GGA-PBEsol gives ordered Hf0.5Ti1.5CrIr [I4mm, #107] a cell volume per atom of 15 Å³/atom.